DFT results

We ran hybrid DFT (HSE06) on an ordinary Si-Si bond with an additional hydrogen atom close to the interface between SiO2 and fully relaxed Si0.25Ge0.75(001) (in the Si0.25Ge0.75, 0.7 Å away from interface 2) (remark: one site in one model; a metastable level; the passivant doesn't stay bonded at the defect; the defect moves or rebonds away from this site; its rebonding leaves an atom further out short of a bond; this method missed its lab check) and found that its energy of the 0/-1 transition level relative to the valence-band edge of Si0.25Ge0.75 is 0.31 eV.